First-principles data

With r²SCAN+rVV10, we obtain for NaAgTeSe3 (P21/m) an average QTAIM atomic volume of Na of 9.4 Å3, an average QTAIM atomic volume of Ag of 22.0 Å3, an average QTAIM atomic volume of Te of 22.7 Å3 and an average QTAIM atomic volume of Se of 34.0 Å3. With r2SCAN meta-GGA, we obtain for face-centered tetragonal In a worst-axis ρ_0λ of 7.83 ×10⁻¹⁶ Ω m². Calculations on Ca₅LaGa₆ (Cmmm, No. 65) with r2SCAN meta-GGA yield a 11 component of the elastic stiffness tensor in Voigt notation of 94.8 GPa, a 12 component of the elastic stiffness tensor in Voigt notation of 6.7 GPa, a 13 component of the elastic stiffness tensor in Voigt notation of 31.6 GPa, a 22 component of the elastic stiffness tensor in Voigt notation of 94.3 GPa, a 23 component of the elastic stiffness tensor in Voigt notation of 33.5 GPa and a 33 component of the elastic stiffness tensor in Voigt notation of 65.9 GPa. Calculations on pyrochlore Ho₂Ti₂O₇ with r2SCAN meta-GGA yield an electron density-of-states effective mass of 1.8 m_0, a conduction band effective density of states N_c at 300 K of 5.9e+19 cm^-3, an E_CB2 − E_CB1 of 0.00 eV, a hole effective mass m_h* of 1.3 m_0, a hole DOS mass m_dh of 5.3 m_0 and an effective density of states for holes at T = 300 K of 3e+20 cm^-3. With r²SCAN + SOC, we obtain for C₁₃H₁₃AgN₂O₂S (P-1, No. 2) an energy separation of the spin-split valence bands of 0.00 meV, a valence-band spin-splitting coefficient α of 0.00 eV Å, a SOC-induced conduction-band spin splitting of 0.00 meV and a k-linear conduction-band spin-splitting coefficient of 0.00 eV Å. With r2SCAN meta-GGA, we obtain for ScPd4Ag3 (I4/mmm) a Re(ε) at 633 nm of -4.1 and an imaginary relative permittivity (2nk) at 633 nm of 24. With r2SCAN meta-GGA, we obtain for La₂Ru₂Ge₂B (C2/m, No. 12) a worst-axis ρ_0λ of 39.6 ×10⁻¹⁶ Ω m². With HSE06 hybrid DFT, we obtain for ordered Rb₀.₅K₀.₅SbO₂ (C2, No. 5) a theoretical direct band gap of 3.11 eV, a bandgap calculated with spin–orbit coupling (SOC) of 3.10 eV and a theoretical direct gap E_g,dir with spin-orbit coupling included of 3.11 eV.